Calculated properties

Zn7MgSe8 [#216], argon interstitial defect (Ar(i)), alloy with ordered site occupancies
functional: r2SCAN
shortest Ar–Mg separation, defect charge 0: 2.48 Å

beta-Ga2O3 [C2/m], Mg on Ga's site next to Si on Ga's site, charge +1, spin 1/2, on the Ga site with 4 O at a mean 1.84 Å and the Ga site with 6 O at a mean 2.00 Å, about C1 symmetry, nucleus: Mg with 6 O at 2.00 to 2.14 Å, part of the defect, 2.14 Å from the atom with the most spin
functional: PBEsol on HSE06 geometries
remark: the sign means little, as η is near 1
magnesium-25 quadrupole coupling constant eQV_zz/h: 3.12 MHz

monoclinic hafnium(IV) oxide, tin–tungsten complex (Sn(Hf)–W(Hf)), charge -2, spin 1, about C1 symmetry, nucleus: W with 7 O at 1.97 to 2.21 Å, part of the defect and with the most spin
functional: DD-PBE0 on HSE06 geometries
remark: transition-metal guests' couplings missed their lab check; much of the isotropic part may be the PAW potential's error; the PAW potential made test molecules' isotropic parts too large; the orbital term is left out, and may be large; the isotropic part lacks core polarization
isotropic hyperfine parameter a for ¹⁸³W: -196 MHz

otherwise H-covered diamond(111), reaction NH2* → NH* + H* (decomposition of an adsorbed fragment; the group's H moves to a surface C atom that is two bonds from its site) at two neighbouring top atoms (C-NH2 and bare C), 0.88 nm² cell
functional: transition-state theory on HSE06-D3(BJ)//r²SCAN+rVV10 with a CCSD(T) cluster correction
remark: r2SCAN+rVV10 missed its lab check on barriers
log₁₀ k at 700 °C (barrier crossing, k in s⁻¹): 5.8
log₁₀ k at 900 °C (barrier crossing, k in s⁻¹): 7.0
log₁₀ k at 1100 °C (barrier crossing, k in s⁻¹): 7.9

O2 adsorbed on Ir(111) precovered with 1.9 (Cp) per nm², 1.61 nm² cell
functional: rev-vdW-DF2
remark: an adsorbed state may be short-lived; the layer has a lower arrangement that the search missed
d(O_ads–Ir_surf), shortest: 1.98 Å
d(O–O) in the adsorbate: 1.44 Å

β-carborundum, cobalt interstitial defect (Co(i)), q = -1
functional: HSE06
onsite force constant Φ_ii of the cobalt atom along any direction: 16.7 eV/Å²

a-In-Ga-O (cation ratio In:Ga = 1:1), In atom (bonded to 5 O; to 4 O without the defect; 2.72 Å from the defect) at interstitial H (charge -1; as a hydroxyl; nearest metals Ga at 2.6 Å, In at 2.7 Å, In at 2.9 Å, In at 2.9 Å and Ga at 2.9 Å)
functional: HSE06 on r²SCAN geometries
remark: such values missed their lab check, which had only other elements; a learned potential made the glass; metals trap two of the electrons, and in HSE06 such forms are almost never as stable as charge +1
indium-115 quadrupolar coupling C_Q: 333 MHz

amorphous InGaZnO_x (In/Ga/Zn molar ratio 2/1/2), Zn atom (neighbours O at 1.92, 1.96 and 1.97 Å; H at 1.87 Å; nearest metal In at 2.96 Å; 1.87 Å from the defect) at an O vacancy holding one H (charge +1; as H on metal; the missing O was bonded to 2 In and 1 Zn; nearest metals In at 2.0 Å, Zn at 2.1 Å, In at 2.1 Å, Zn at 2.9 Å and Ga at 3.6 Å)
functional: LAK on r²SCAN geometries
remark: such values missed their lab check; a learned potential made the glass
C_Q (e²qQ/h) of ⁶⁷Zn: 27.4 MHz
EFG asymmetry parameter η: 0.20